DFT results

r2SCAN's bands and phonons, by Fröhlich's formula gives rhombohedral CaPbSe2 (R-3m, No. 166) a Fröhlich coupling α of the more strongly coupled carrier, with r2SCAN's phonons of 1.3.